Simulation summary

An O atom (bonded to 3 Zn; 3.44 Å from the defect) at an O vacancy (charge +2; the missing O was bonded to 1 In, 1 Ga and 1 Zn; nearest metals In at 1.8 Å, Zn at 2.1 Å, Ga at 2.5 Å, Zn at 2.8 Å and Zn at 3.1 Å) in reduced-density amorphous InGaZnO4 (ρ = 5.24 g cm⁻³) was studied in DFT-r2SCAN (remark: such values missed their lab check; a learned potential made the glass; includes a lasting rearrangement of the glass), where its oxygen-17 quadrupolar coupling C_Q equals 5.10 MHz and its quadrupole asymmetry parameter η equals 0.24.